DFT results

the gas-phase ion-pair formation e⁻ + MoF5(OH) → MoF4(OH)⁺ + F⁻ + e⁻ was studied in CCSD(T)//ωB97X-D3(BJ) (remark: not checked against measurements; some of this molecule's thresholds have a large triples correction; a structure keeps a stray imaginary mode), where its 0 K thermochemical threshold energy equals 9.71 eV. w-Al0.67Sc0.33N:B with B at 8.33% of cation sites ((0001) film at 0% biaxial strain, one quasi-random Al28Sc16B4N48 cell, lowest unconstrained path found for polarization reversal in 48 formula units) was studied in r2SCAN+rVV10, where its transition-state cell volume normalized per cation site equals 22.68 Å3, its (c/a)_TS equals 1.533 and its calculated E_gap (at the transition state) equals 2.84 eV. Within r2SCAN on r2SCAN+rVV10 geometries, the reaction Si-O + HCl → Si-Cl + H-O of one molecule with one Si-O bond in Si36F8O68 model of FSG (SiOF) containing 7 atom % F (at one 1.62 Å bond picked for a low transition state, with the attacked Si bonded to 4 O, and the leaving O to 2 Si at an angle of 131° to the bond) (remark: not checked against measurements; the glass is a bond-switching model) is found to have an E(pre-reaction complex) − E(empty glass) − E(free molecule) of -0.10 eV. calcium nickel arsenide (CaNi2As2) (I4/mmm) (r2SCAN structure) was studied in PBEsol + Boltzmann transport with a constant mean free path (remark: the same calculation in r2SCAN missed its lab check), where its Hall carrier concentration n_H at 295 K (from the magnitude of the mean R_H) equals 5.64 ×10²² cm⁻³ and its Hall mobility μ_H at 295 K per nanometer of mean free path equals 0.911 cm²/(V s). the reactant complex of the gas-phase reaction HfCpCl3 + B(OH)(OSiH3)2 → Hf(OB(OSiH3)2)CpCl2 + HCl (singlet; second reactant: a molecular model of boron's hydroxyl; surface modeled: silica) was studied in r2SCAN-D4//ωB97X-D3(BJ) (remark: not checked against measurements), where its enthalpy change from the free reactants at 298 K equals -31.6 kJ mol⁻¹. Within PBEsol ΔSCF on r2SCAN+rVV10 geometries, a surface Mo atom (bonded to 10 Mo, and to N of the adsorbate; 0.2 Å above the adsorbate-free surface's top heavy atom; one of 2 alike) beside intact adsorbed Ti(NMe2)4 on bare Mo(110) (coverage 0.89 per nm²) (remark: its lab check passed, but had no case like this) is found to have an E_B(Mo 3d5/2) (E_F = 0, calibrated to one experimental line) of 227.83 eV and a Mo 3d5/2 CLS relative to the substrate component of -0.06 eV. The titanium interstitial (Ti_i) in diamond cubic silicon was studied in DD-RSH-CAM, where its nearest-neighbour distance d_NN of Ti (neighbour: Si), charge +2 equals 2.48 Å, its nearest-neighbour distance d_NN of Ti (neighbour: Si), charge +1 equals 2.47 Å and its nearest-neighbour distance d_NN of Ti (neighbour: Si), charge 0 equals 2.44 Å. Within PBEsol on r2SCAN geometries, 1/3[-12-10](10-10) slip in BeO (beryllium oxide) (P63mc) (between atomic planes 0.78 Å apart, between its closer planes) (remark: not checked against measurements) is found to have an unstable stacking fault energy γ_usf with relaxation only normal to the slip plane of 2909 mJ/m². A substitutional carbon impurity at the oxygen site (C_O) in ordered Hf0.5Zr0.5O2 (Pc) (polar orthorhombic phase, Hf and Zr in alternate (001) planes, charge -1, spin 1/2, on the O site with 2 Hf and 2 Zr at a mean 2.19 Å, about C1 symmetry, nucleus: Zr with 6 O at 2.04 to 2.32 Å and 1 C at 2.19 Å, 2.19 Å from the atom with the most spin) was studied in HSE06 hybrid DFT (remark: this charge is never the stable one), where its C_Q(⁹¹Zr) equals -19.7 MHz, its η equals 0.69, its N↑ − N↓ in the atom's Voronoi cell equals 0.069 electrons, its integrated s spin density inside the atomic PAW sphere equals 0.010 electrons, its p-orbital spin population in the atom's PAW sphere equals 0.004 electrons and its d contribution to the site's PAW-sphere spin magnetisation equals 0.047 electrons. An In atom (in CH3In; bonded to C, and to 2 O of the surface) of the adsorbed product of the step O-H* + O-InMe2* → (O)2InMe* + CH4 (earlier: InMe3 binds at O-H and loses Me as CH4) on amorphous SiO2 with 4.1 OH per nm² (coverage 0.69 per nm²) was studied in HSE06 ΔSCF on r2SCAN+rVV10 geometries (remark: not checked against measurements; one small patch, and a learned potential made the glass; the surface is metastable, as it has a lower form; the product may have lower forms), where its BE(In 3d5/2) − BE(In 3d5/2, In bonded to 3 C in gaseous InMe3) equals 1.35 eV. H2O adsorbed on a full inhibitor layer of benzotriazole (bound by benzotriazole → C6H4N3* + ½ H2; 4.7 per nm²) on bare Cu(111) (1.48 nm² cell) was studied in RPBE//r2SCAN+rVV10 (remark: r2SCAN+rVV10 missed its lab check on layers' densities and losses; includes a rearrangement of the surface), where its molecular ΔE_ads (negative for binding) equals 0.25 eV. Within optB88-vdW//rev-vdW-DF2, the decomposition of surface-bound CH3CH2CHC to surface-bound CH2CH2CHC and hydrogen adatom on Ru(0001) (remark: not checked against measurements) is found to have a surface reaction energy ΔE, each adsorbate in its own cell of 0.00 eV. Within r2SCAN+rVV10, the etch step (*N)2SiF2 + HCl(g) → (*N)SiClF2 + *NH (HCl breaking the Si-N back bond; once the site has reacted with 1 HF) on amorphous Si3N4 with 4.3 F and 4.3 NH per nm² (at the Si that starts bonded to F at 1.58, F at 1.58, N at 1.72 and N at 1.74 Å, whose 1.72 Å bond breaks, 1.16 nm² cell) (remark: its edge-sharing tetrahedra may be unusually reactive; one patch of a glass that a learned potential made; one site of one small amorphous model; the surface is metastable, as it has a lower form) is found to have a μ_⊥(products adsorbed) − μ_⊥(initial surface) per cell, positive toward the vacuum of 0.13 e Å. an overlayer of OH on Si-terminated CoSi2(111) (1.12 nm² cell) was studied in r2SCAN+rVV10//rev-vdW-DF2 (remark: not checked against measurements), where its average formation energy per adsorbate with respect to H2O and H2 gases, 0.9 adsorbates/nm² equals -0.83 eV. In substituting for one Al atom at a depth of 2.1 Å in Al/Ni-terminated NiAl(110) was studied in BEEF-vdW on rescaled rev-vdW-DF2 geometries (remark: the same calculation in rev-vdW-DF2 missed its lab check on pure metals), where its substitutional incorporation energy (In source: gaseous InH3 minus 3/2 H2, Al sink: crystalline Al) equals -0.33 eV and its solute segregation energy (zero at the corresponding site 4.2 Å deep, negative where this site is more stable) equals 0.06 eV. Within DD-PBE0 on HSE06 geometries, a magnesium–vacancy defect pair (Mg_Hf–V_O) in m-hafnia (charge -1, spin 1/2, on the O site with 3 Hf at a mean 2.08 Å, about C1 symmetry, nucleus: Hf with 7 O at 2.05 to 2.25 Å, 3.38 Å from the atom with the most spin) is found to have a N↑ − N↓ in the atom's Voronoi cell of 0.007 electrons.